## NaAg3F6 in #38
r2SCAN shifted to the HSE06 gap results
n(0): 2.94
clamped-ion dielectric permittivity ε(∞): 8.67
Δn (long-wavelength limit): 1.791
589 nm birefringence: 0.277
threshold energy for direct absorption of 1 per micrometer: 0.77 eV
theoretical onset–gap separation (E_onset − E_gap): 0.23 eV

## KIBr6 in #1
r2SCAN+rVV10 shifted to the HSE06 gap results
n(0): 2.29
clamped-ion dielectric permittivity ε(∞): 5.23
n(589 nm): 2.55
Δn (long-wavelength limit): 0.214
589 nm birefringence: 0.285
threshold energy for direct absorption of 1 per micrometer: 2.70 eV

## Tl2BiU3O12 in #166
r2SCAN shifted to the HSE06 gap results
n(0): 2.24
clamped-ion dielectric permittivity ε(∞): 5.01
n(589 nm): 3.02
Δn (long-wavelength limit): 0.237
589 nm birefringence: 1.559
threshold energy for direct absorption of 1 per micrometer: 2.04 eV

## CuH8C10O4F6 in #2
r2SCAN+rVV10 shifted to the HSE06 gap results
n(0): 1.63
clamped-ion dielectric permittivity ε(∞): 2.67
n(589 nm): 1.66
Δn (long-wavelength limit): 0.290
589 nm birefringence: 0.328
Abbe number: 28

## Ba3CeTiS6 in #167
r2SCAN+rVV10 shifted to the HSE06 gap results
n(0): 2.32
clamped-ion dielectric permittivity ε(∞): 5.37
n(589 nm): 2.79
Δn (long-wavelength limit): 0.195
589 nm birefringence: 0.269
threshold energy for direct absorption of 1 per micrometer: 2.09 eV

## TlGeON in #29
r2SCAN+rVV10 shifted to the HSE06 gap results
n(0): 2.33
clamped-ion dielectric permittivity ε(∞): 5.44
n(589 nm): 2.46
Δn (long-wavelength limit): 0.053
589 nm birefringence: 0.063
Abbe number: 13

## PdP4F12 in #217
r2SCAN+rVV10 shifted to the HSE06 gap results
n(0): 1.60
clamped-ion dielectric permittivity ε(∞): 2.55
n(589 nm): 1.62
Abbe number: 33
threshold energy for direct absorption of 1 per micrometer: 5.99 eV
theoretical onset–gap separation (E_onset − E_gap): 0.00 eV

## Ag2PdPt3S8 in #10
r2SCAN shifted to the HSE06 gap results
n(0): 3.87
clamped-ion dielectric permittivity ε(∞): 15.0
n(589 nm): 3.98
Δn (long-wavelength limit): 0.487
589 nm birefringence: 0.761
threshold energy for direct absorption of 1 per micrometer: 1.12 eV

## CsAgAl2Cl8 in #147
r2SCAN+rVV10 shifted to the HSE06 gap results
n(0): 1.69
clamped-ion dielectric permittivity ε(∞): 2.86
n(589 nm): 1.71
Δn (long-wavelength limit): 0.004
589 nm birefringence: 0.004
Abbe number: 50

## Ni5Te2O12 in #5
r2SCAN+U shifted to the HSE06 gap results
n(0): 2.24
clamped-ion dielectric permittivity ε(∞): 5.03
n(589 nm): 2.49
Δn (long-wavelength limit): 0.147
589 nm birefringence: 0.212
threshold energy for direct absorption of 1 per micrometer: 1.81 eV

## AgMnBrCl6 in #5
r2SCAN+U+rVV10 shifted to the HSE06 gap results
n(0): 2.26
clamped-ion dielectric permittivity ε(∞): 5.10
n(589 nm): 2.37
Δn (long-wavelength limit): 0.434
589 nm birefringence: 0.347
threshold energy for direct absorption of 1 per micrometer: 1.17 eV

## Pd(SeO3)2 in #14
r2SCAN shifted to the HSE06 gap results
n(0): 2.27
clamped-ion dielectric permittivity ε(∞): 5.16
n(589 nm): 2.43
Δn (long-wavelength limit): 0.150
589 nm birefringence: 0.188
Abbe number: 9.0

## Sr3SiO in #74
r2SCAN+rVV10 shifted to the HSE06 gap results
n(0): 3.44
clamped-ion dielectric permittivity ε(∞): 11.8
n(589 nm): 3.38
Δn (long-wavelength limit): 0.082
589 nm birefringence: 0.076
threshold energy for direct absorption of 1 per micrometer: 0.62 eV

## RbZn4(BO3)3 in #13
r2SCAN shifted to the HSE06 gap results
n(0): 1.64
clamped-ion dielectric permittivity ε(∞): 2.68
n(589 nm): 1.65
Δn (long-wavelength limit): 0.059
589 nm birefringence: 0.061
Abbe number: 58

## CsBi(CO3)2 in #15
r2SCAN shifted to the HSE06 gap results
n(0): 1.75
clamped-ion dielectric permittivity ε(∞): 3.06
n(589 nm): 1.78
Δn (long-wavelength limit): 0.090
589 nm birefringence: 0.094
Abbe number: 41

## Rb2Pt(OH)6 in #148
r2SCAN shifted to the HSE06 gap results
n(0): 1.74
clamped-ion dielectric permittivity ε(∞): 3.02
n(589 nm): 1.77
Δn (long-wavelength limit): 0.036
589 nm birefringence: 0.040
Abbe number: 39